| crystal | space group | system | method | theoretical band gap E$_{g}$ [eV] |
|---|---|---|---|---|
| UNi4Zn | F-43m | +1.6% biaxial strain in the (001) plane | HSE | 0.0 |
| MgCu$_{3}$S$_{2}$Se$_{2}$ | No. 160 | - | HSE | 0.0 |
| BeHg$_{4}$Se$_{3}$S$_{2}$ | No. 44 | - | HSE | 0.4 |
| CrCoPt$_{2}$ | No. 123 | (001) plane strained biaxially by +3% | PBEsol+DMFT | 0.0 |
| Si$_{3}$As$_{4}$ | No. 215 | - | HSE06+D3(BJ) | 0.9 |
| Pb$_{5}$STe$_{4}$ | No. 166 | (11$\bar{2}$0) plane strained biaxially by +0.75% | HSE | 1.0 |
| Fe6AlGe | P-6m2 | spins ferromagnetic | r²SCAN | 0.0 |
| LuNi$_{5}$ | No. 191 | +2% axial strain in the [0001] direction | HSE | 0.0 |
| Fe$_{3}$B | No. 121 | - | r²SCAN | 0.0 |
| CoRhAg$_{14}$ | No. 65 | - | GGA-PBEsol | 0.0 |
| SnSbSe$_{2}$ | No. 11 | (001) plane strained biaxially by -1.5% | DFT-LDA | 0.0 |
| La2Y2In2O | I4/mmm | - | HISS | 0.0 |